DFT-r2SCAN predicts that Lu3ScGa2Al2O12 (R3, rhombohedral) (remark: doubtful: the cell and its end members may not have kept one structure) has an energy of mixing from Lu2GaAlO6 and Sc2GaAlO6 in the R3 structure of 5.585 meV/atom.